Crystal & Functional & Remark & Result \\
\hline
hexagonal AlN (101̄0)/rhombohedral CuInO₂ (011̄2) stack & r²SCAN+rVV10 & - & ideal work of separation (W_sep) 1.69 J/m2; shortest distance across the interface 1.81 Å; dipole-induced potential shift at the interface 0.38 eV \\
cubic RuAl (110)/cubic FeNi₃ (110) stack & r²SCAN+rVV10 & - & ideal work of separation (W_sep) 4.23 J/m2; shortest distance across the interface 2.34 Å; work function difference (RuAl minus FeNi₃) 0.46 eV \\
D022 NbGa₃ (001)/trigonal Si₃N₄ (101̄0) stack & r²SCAN+rVV10 & this method failed a lab check: work of separation & ideal work of separation (W_sep) 2.08 J/m2 \\
I4/mmm Sr2TiO4(001) on Fm-3m MgO(100) & r²SCAN+rVV10 & - & ideal work of separation (W_sep) 0.62 J/m2; shortest distance across the interface 2.27 Å; dipole-induced potential shift at the interface -1.00 eV \\
NaTl-type LiGa (111)/hexagonal V₂AlC (0001) stack & r²SCAN+rVV10 & - & ideal work of separation (W_sep) 2.40 J/m2; shortest distance across the interface 2.46 Å; work function difference (LiGa minus V₂AlC) -1.80 eV \\
Ag (001)/CaF₂ (110) interface & r²SCAN+rVV10 & this method failed a lab check: a work of adhesion's change between two substrates & separation work 0.49 J/m2; work of adhesion (limited to the metal's work of cohesion) 0.49 J/m2; contact angle θ 129 ° \\
I41/amd TiO2(112) on I4/mmm Sr3Ti2O7(001) & r²SCAN+rVV10 & - & ideal work of separation (W_sep) 0.85 J/m2; shortest distance across the interface 2.42 Å; dipole-induced potential shift at the interface 1.83 eV \\
hexagonal NbSi₂ (0001)/monoclinic As₂Se₃ (010) stack & r²SCAN+rVV10 & this method failed a lab check: work of separation & ideal work of separation (W_sep) 1.57 J/m2 \\
ferroelectric orthorhombic HfO₂ (100)/orthorhombic MgSiN₂ (010) stack & r²SCAN+rVV10 & - & ideal work of separation (W_sep) 3.53 J/m2; shortest distance across the interface 1.66 Å; dipole-induced potential shift at the interface 1.22 eV \\
hexagonal Zr₅Ge₃ (0001)/hexagonal WS₂ (0001) stack & r²SCAN+rVV10 & this method failed a lab check: work of separation & ideal work of separation (W_sep) 1.13 J/m2 \\
hexagonal WS₂ (0001)/rock-salt KI (100) stack & r²SCAN+rVV10 & - & ideal work of separation (W_sep) 0.23 J/m2; shortest distance across the interface 3.54 Å; dipole-induced potential shift at the interface 0.08 eV \\
hexagonal TaSi₂ (0001)/hexagonal Ta₂GaC (0001) stack & r²SCAN+rVV10 & - & ideal work of separation (W_sep) 5.20 J/m2; shortest distance across the interface 2.53 Å; work function difference (TaSi₂ minus Ta₂GaC) -0.77 eV \\
rhombohedral La₄Ti₃O₁₂ (011̄2)/monoclinic Ga₂O₃ (100) stack & r²SCAN+rVV10 & - & ideal work of separation (W_sep) 0.99 J/m2; shortest distance across the interface 2.02 Å; dipole-induced potential shift at the interface -2.13 eV \\
hexagonal BeO (101̄0)/orthorhombic Ge₂ON₂ (010) stack & r²SCAN+rVV10 & - & ideal work of separation (W_sep) 1.35 J/m2; shortest distance across the interface 1.74 Å; dipole-induced potential shift at the interface -0.93 eV \\
tetragonal PdS (100)/orthorhombic Ag₂GeS₃ (110) stack & r²SCAN+rVV10 & - & ideal work of separation (W_sep) 0.85 J/m2; shortest distance across the interface 2.11 Å; dipole-induced potential shift at the interface 0.10 eV \\
rock-salt LiI (100)/orthorhombic Ag₂SO₄ (001) stack & r²SCAN+rVV10 & - & ideal work of separation (W_sep) 0.69 J/m2; shortest distance across the interface 1.90 Å; dipole-induced potential shift at the interface -0.58 eV \\
orthorhombic Bi₂O₂S (021)/hexagonal MgTe (101̄0) stack & r²SCAN+rVV10 & - & ideal work of separation (W_sep) 0.61 J/m2; shortest distance across the interface 1.94 Å; dipole-induced potential shift at the interface -1.02 eV \\
hexagonal Cd (0001)/hexagonal Nb₅N₆ (0001) stack & r²SCAN+rVV10 & - & ideal work of separation (W_sep) 1.61 J/m2; shortest distance across the interface 2.91 Å; work function difference (Cd minus Nb₅N₆) 0.33 eV \\
hexagonal Hf₅Ge₃ (101̄0)/tetragonal Pb₂ZrTiO₆ (100) [perovskite (110)] stack & r²SCAN+rVV10 & this method failed a lab check: work of separation & ideal work of separation (W_sep) 3.47 J/m2 \\
tetragonal SnO₂ (110)/cubic AlP (110) stack & r²SCAN+rVV10 & - & ideal work of separation (W_sep) 1.75 J/m2; shortest distance across the interface 1.69 Å; dipole-induced potential shift at the interface 1.01 eV \\
Pd (001)/ScPO₄ (100) interface & r²SCAN+rVV10 & this method failed a lab check: a work of adhesion's change between two substrates & separation work 0.83 J/m2; work of adhesion (limited to the metal's work of cohesion) 0.83 J/m2; contact angle θ 127 ° \\
Au (111)/V-terminated V₂AlC (0001) interface & r²SCAN+rVV10 & this method failed its lab check & separation work 4.28 J/m2; work of adhesion (limited to the metal's work of cohesion) 2.45 J/m2; contact angle θ 0 ° \\
cubic FeRh (100)/rhombohedral Sr₂NI (112̄0) stack & r²SCAN+rVV10 & this method failed a lab check: work of separation & ideal work of separation (W_sep) 1.26 J/m2 \\
tetragonal CuAl₂ (110)/tetragonal CdGeAs₂ (110) stack & r²SCAN+rVV10 & this method failed a lab check: work of separation & ideal work of separation (W_sep) 1.15 J/m2 \\